V2O4F (C2/c) was studied in r²SCAN, where its ρ equals 4.19 g/cm³ and its energy of cohesion equals 5.71 eV atom⁻¹.
Within r²SCAN, Na<sub>3</sub>CoH<sub>6</sub> (Fm-3m) is found to have a ρ of 2.28 g/cm³, an energy relative to competing phases of 20 meV atom⁻¹ and an energy of cohesion of 2.49 eV atom⁻¹.
Within r²SCAN+U, BaCo<sub>2</sub>O<sub>4</sub> (P2<sub>1</sub>/m) is found to have a ρ of 6.14 g/cm³.
Within r²SCAN, LiY<sub>3</sub>Mn<sub>3</sub>Ge<sub>2</sub> (P-62m) is found to have a ρ of 5.29 g/cm³, an energy of cohesion of 3.97 eV atom⁻¹ and a N(E<sub>F</sub>) of 0.338 per eV per atom.
Pd4O3Cl2 (I-4m2) was studied in r²SCAN+rVV10, where its ρ equals 6.58 g/cm³, its energy relative to competing phases equals 65 meV atom⁻¹ and its energy of cohesion equals 3.80 eV atom⁻¹.
perovskite NaCoF<sub>3</sub> was studied in r²SCAN+U, where its ρ equals 3.94 g/cm³ and its energy relative to competing phases equals -10 meV atom⁻¹.
YBi<sub>2</sub>O<sub>4</sub>I (P4/mmm) was studied in r²SCAN, where its ρ equals 7.83 g/cm³ and its energy of cohesion equals 4.76 eV atom⁻¹.
Experiment gives B2O3 (amorphous) a density of 1.84 g/cm³ (commercial glass, from specific gravity). Experiment gives B2O3 (hexagonal, P3121) a cohesive energy of 6.4718 eV per atom (0 K). B<sub>2</sub>O<sub>3</sub> (Fmm2) was studied in r²SCAN, where its ρ equals 2.25 g/cm³, its energy relative to competing phases equals 38 meV atom⁻¹ and its energy of cohesion equals 6.69 eV atom⁻¹.
Li<sub>3</sub>Co<sub>2</sub>(PO<sub>4</sub>)(P<sub>2</sub>O<sub>7</sub>) (P1) was studied in r²SCAN+U, where its ρ equals 3.20 g/cm³ and its energy relative to competing phases equals 44 meV atom⁻¹.
Within r²SCAN, Cs<sub>2</sub>WO<sub>4</sub> (P-3m1) is found to have a ρ of 5.08 g/cm³, an energy relative to competing phases of 15 meV atom⁻¹ and an energy of cohesion of 5.32 eV atom⁻¹.
When AuCd (trigonal, P31m) is measured, the density is 14.02 g/cm³ (298 K, X-ray density, X-ray diffraction). AuCd (P222<sub>1</sub>) was studied in r²SCAN, where its ρ equals 13.00 g/cm³, its energy relative to competing phases equals 91 meV atom⁻¹, its energy of cohesion equals 2.37 eV atom⁻¹ and its N(E<sub>F</sub>) equals 0.33 per eV per atom.
Within r²SCAN+U, NiFeO(AsO<sub>4</sub>) (Imma) is found to have a ρ of 4.71 g/cm³ and an energy relative to competing phases of 48 meV atom⁻¹.
Rb<sub>2</sub>AlF<sub>5</sub> (P4/mmm) was studied in r²SCAN, where its ρ equals 3.37 g/cm³, its energy relative to competing phases equals -7 meV atom⁻¹ and its energy of cohesion equals 4.70 eV atom⁻¹.
As measured, Co2Mn3O8 (orthorhombic, Pmn21) has a density of 5.13 g/cm³. Within r²SCAN, Co<sub>2</sub>Mn<sub>3</sub>O<sub>8</sub> (R3m) is found to have a ρ of 5.17 g/cm³, an energy of cohesion of 4.95 eV atom⁻¹ and a N(E<sub>F</sub>) of 0.30 per eV per atom.
Within PBE, Sr<sub>3</sub>Au<sub>3</sub>Sb<sub>4</sub> (I-43d) is found to have a ρ of 7.85 g/cm³, an energy relative to competing phases of 121 meV atom⁻¹, an energy of cohesion of 3.16 eV atom⁻¹ and a N(E<sub>F</sub>) of 0.91 per eV per atom.
Within r²SCAN+U, Pb<sub>2</sub>CoVO<sub>5</sub> (Pnma) is found to have a ρ of 8.38 g/cm³.
NiMn<sub>2</sub>NbO<sub>6</sub> (P1) was studied in r²SCAN, where its ρ equals 5.48 g/cm³ and its energy of cohesion equals 5.60 eV atom⁻¹.
CsYTe<sub>2</sub> (P6<sub>3</sub>/mmc) was studied in r²SCAN+rVV10, where its ρ equals 5.11 g/cm³, its energy relative to competing phases equals -89 meV atom⁻¹ and its energy of cohesion equals 4.21 eV atom⁻¹.
When Mn0.5Co0.5Fe2O4 (alloy, spinel, Fd-3m) is measured, the density is 5.18 g/cm³ (powder, X-ray density, ball milled from metal oxides, minor impurity phase, X-ray diffraction). CoMnFe4O8 (F-43m) was studied in r²SCAN+U, where its ρ equals 5.05 g/cm³ and its energy relative to competing phases equals 6 meV atom⁻¹.
CaSc<sub>5</sub>O<sub>3</sub> (P-3m1) was studied in r²SCAN, where its ρ equals 3.54 g/cm³, its energy relative to competing phases equals 156 meV atom⁻¹, its energy of cohesion equals 5.41 eV atom⁻¹ and its N(E<sub>F</sub>) equals 0.44 per eV per atom.
spinel BeP<sub>2</sub>N<sub>4</sub> was studied in PBE, where its ρ equals 3.90 g/cm³, its energy relative to competing phases equals 215 meV atom⁻¹ and its energy of cohesion equals 4.99 eV atom⁻¹.
When BaHgS2 (Pmc21) is measured, the density is 5.92 g/cm³ (measured density). BaHgS<sub>2</sub> (R-3m) was studied in r²SCAN+rVV10, where its ρ equals 4.37 g/cm³, its energy relative to competing phases equals 134 meV atom⁻¹ and its energy of cohesion equals 3.55 eV atom⁻¹.
Ba<sub>2</sub>TlPb<sub>5</sub> (Amm2) (ISPIN = 1) was studied in r²SCAN+rVV10, where its ρ equals 9.47 g/cm³, its energy of cohesion equals 3.28 eV atom⁻¹ and its N(E<sub>F</sub>) equals 0.58 per eV per atom.
Ba<sub>5</sub>PbGe<sub>2</sub> (I4/mcm) was studied in r²SCAN, where its ρ equals 5.31 g/cm³, its energy relative to competing phases equals -5 meV atom⁻¹, its energy of cohesion equals 3.30 eV atom⁻¹ and its N(E<sub>F</sub>) equals 0.21 per eV per atom.
In experiments on MgV2O4 (magnesiocoulsonite, Fd-3m), the density is 4.31 g/cm³. MgV<sub>2</sub>O<sub>4</sub> (I4<sub>1</sub>/a) was studied in r²SCAN+U, where its ρ equals 4.22 g/cm³ and its energy relative to competing phases equals -37 meV atom⁻¹.
Experiment gives TiP (hexagonal, P63/mmc) a density of 4.27 g/cm³ (theoretical density). Within r²SCAN, TiP (P6<sub>3</sub>/mmc) (ISPIN = 1) is found to have a ρ of 4.23 g/cm³, an energy of cohesion of 5.35 eV atom⁻¹ and a N(E<sub>F</sub>) of 0.39 per eV per atom.
Within r²SCAN+U, La4Co3O10 (Fmm2) is found to have a ρ of 7.13 g/cm³ and an energy relative to competing phases of 23 meV atom⁻¹.
Within r²SCAN+rVV10, KTaSe<sub>3</sub> (Pna2<sub>1</sub>) is found to have a ρ of 5.60 g/cm³, an energy relative to competing phases of -4 meV atom⁻¹, an energy of cohesion of 4.57 eV atom⁻¹ and a N(E<sub>F</sub>) of 0.17 per eV per atom.
Within r²SCAN+rVV10, ZrCI (C2/m) is found to have a ρ of 6.00 g/cm³, an energy relative to competing phases of 147 meV atom⁻¹, an energy of cohesion of 5.87 eV atom⁻¹ and a N(E<sub>F</sub>) of 0.25 per eV per atom.
Within r²SCAN+rVV10, Rb2MgBr2Cl2 (I4/mmm) is found to have a ρ of 3.38 g/cm³, an energy relative to competing phases of -10 meV atom⁻¹ and an energy of cohesion of 3.42 eV atom⁻¹.
When FePO4 (α, P3121) is measured, the density is 3.05 g/cm³. FePO<sub>4</sub> (I-4) was studied in r²SCAN, where its ρ equals 2.51 g/cm³, its energy relative to competing phases equals 22 meV atom⁻¹ and its energy of cohesion equals 5.33 eV atom⁻¹.
Within r²SCAN, ScTaB<sub>4</sub> (Pmmm) is found to have a ρ of 7.95 g/cm³, an energy of cohesion of 7.06 eV atom⁻¹ and a N(E<sub>F</sub>) of 0.10 per eV per atom.